According to r2SCAN+rVV10, polar orthorhombic (Pca21) Hf0.5Zr0.5O2 ((011) film at +1% biaxial strain, one quasi-random Hf16Zr16O64 cell) has a mean Born dynamical charge of Hf of 5.24 e, a mean Born dynamical charge of Zr of 5.33 e and a mean Born dynamical charge of O of -2.64 e.